Simulation summary

formula & space group & case & theory & result \\
\hline
SrAlSiN$_{3}$ & P2$_{1}$ & - & AMSET without the carriers' screening of phonons (r2SCAN's bands fitted to HSE06's, with spin-orbit coupling) & AMSET hole drift mobility at T = 600 K 6 cm² V⁻¹ s⁻¹; (S²σ)_max for hole doping (AMSET, T = 600 K) 2.9 μW/(cm K²); Seebeck coefficient calculated with AMSET at 600 K and a hole concentration of 10¹⁹ cm⁻³ 375 uV/K; p-type zT_max at 600 K for an assumed κ$_{lat}$ 0.15; μ$_{h}$ (AMSET, 600 K, second-best axis) 4 cm² V⁻¹ s⁻¹; polar optical phonon scattering rate of holes in the pure crystal at 600 K 280.8 per ps \\
wurtzite-stannite copper zinc germanium sulfide & - & temperature: 600, bands: hse06, carriers: holes, doping: 19 & AMSET without the carriers' screening of phonons (r2SCAN's bands fitted to HSE06's, with spin-orbit coupling) & AMSET hole drift mobility at T = 600 K 19 cm² V⁻¹ s⁻¹; μ$_{h}$ (AMSET, 600 K, second-best axis) 11 cm² V⁻¹ s⁻¹; POP share of the total hole scattering rate at 600 K (pure crystal) 95 %; polar optical phonon scattering rate of holes in the pure crystal at 600 K 92.8 per ps; hole drift mobility μ computed using AMSET at a carrier density of 10¹⁹ cm⁻³ and 600 K 13 cm² V⁻¹ s⁻¹; electrical conductivity σ computed with AMSET for 10¹⁹ cm⁻³ hole doping at 600 K 21 S/cm \\
ZnAlBS$_{4}$ & I$\bar{4}$ & - & AMSET without the carriers' screening of phonons (r2SCAN's bands fitted to HSE06's, with spin-orbit coupling) & AMSET hole drift mobility at T = 600 K 3 cm² V⁻¹ s⁻¹; (S²σ)_max for hole doping (AMSET, T = 600 K) 9.5 μW/(cm K²); Seebeck coefficient calculated with AMSET at 600 K and a hole concentration of 10¹⁹ cm⁻³ 561 uV/K; p-type zT_max at 600 K for an assumed κ$_{lat}$ 0.45; μ$_{h}$ (AMSET, 600 K, second-best axis) 3 cm² V⁻¹ s⁻¹; polar optical phonon scattering rate of holes in the pure crystal at 600 K 299.0 per ps \\
Ba3Ir(CN)3 & P63/m & - & AMSET without the carriers' screening of phonons (r2SCAN's bands fitted to HSE06's, with spin-orbit coupling) & AMSET hole drift mobility at T = 600 K 1 cm² V⁻¹ s⁻¹; (S²σ)_max for hole doping (AMSET, T = 600 K) 3.9 μW/(cm K²); Seebeck coefficient calculated with AMSET at 600 K and a hole concentration of 10¹⁹ cm⁻³ 544 uV/K; p-type zT_max at 600 K for an assumed κ$_{lat}$ 0.21; μ$_{h}$ (AMSET, 600 K, second-best axis) 1 cm² V⁻¹ s⁻¹; polar optical phonon scattering rate of holes in the pure crystal at 600 K 699.3 per ps \\
wurtz-stannite Cu$_{2}$ZnSiS$_{4}$ & - & - & AMSET without the carriers' screening of phonons (r2SCAN's bands fitted to HSE06's, with spin-orbit coupling) & AMSET hole drift mobility at T = 600 K 11 cm² V⁻¹ s⁻¹; (S²σ)_max for hole doping (AMSET, T = 600 K) 8.7 μW/(cm K²); Seebeck coefficient calculated with AMSET at 600 K and a hole concentration of 10¹⁹ cm⁻³ 420 uV/K; p-type zT_max at 600 K for an assumed κ$_{lat}$ 0.33; μ$_{h}$ (AMSET, 600 K, second-best axis) 7 cm² V⁻¹ s⁻¹; polar optical phonon scattering rate of holes in the pure crystal at 600 K 130.2 per ps \\
CsGaS$_{2}$-mC16 & C2/c & - & AMSET without the carriers' screening of phonons (r2SCAN's bands fitted to HSE06's, with spin-orbit coupling) & AMSET hole drift mobility at T = 600 K 0.0 cm² V⁻¹ s⁻¹; (S²σ)_max for hole doping (AMSET, T = 600 K) 1.9 μW/(cm K²); Seebeck coefficient calculated with AMSET at 600 K and a hole concentration of 10¹⁹ cm⁻³ 581 uV/K; p-type zT_max at 600 K for an assumed κ$_{lat}$ 0.11; μ$_{h}$ (AMSET, 600 K, second-best axis) 0.0 cm² V⁻¹ s⁻¹; polar optical phonon scattering rate of holes in the pure crystal at 600 K 1231.7 per ps \\
Cu$_{2}$CdSiTe$_{2}$S$_{2}$ & C2 & - & AMSET without the carriers' screening of phonons (r2SCAN's bands fitted to HSE06's, with spin-orbit coupling) & AMSET hole drift mobility at T = 600 K 49 cm² V⁻¹ s⁻¹; (S²σ)_max for hole doping (AMSET, T = 600 K) 16.8 μW/(cm K²); Seebeck coefficient calculated with AMSET at 600 K and a hole concentration of 10¹⁹ cm⁻³ 331 uV/K; p-type zT_max at 600 K for an assumed κ$_{lat}$ 0.49; μ$_{h}$ (AMSET, 600 K, second-best axis) 41 cm² V⁻¹ s⁻¹; polar optical phonon scattering rate of holes in the pure crystal at 600 K 61.6 per ps \\
Ba$_{4}$Cu$_{2}$O$_{7}$ & P2$_{1}$/c & - & AMSET without the carriers' screening of phonons (r2SCAN's bands fitted to HSE06's, with spin-orbit coupling) & AMSET hole drift mobility at T = 600 K 1 cm² V⁻¹ s⁻¹; (S²σ)_max for hole doping (AMSET, T = 600 K) 1.6 μW/(cm K²); Seebeck coefficient calculated with AMSET at 600 K and a hole concentration of 10¹⁹ cm⁻³ 552 uV/K; p-type zT_max at 600 K for an assumed κ$_{lat}$ 0.09; μ$_{h}$ (AMSET, 600 K, second-best axis) 1 cm² V⁻¹ s⁻¹; polar optical phonon scattering rate of holes in the pure crystal at 600 K 634.4 per ps \\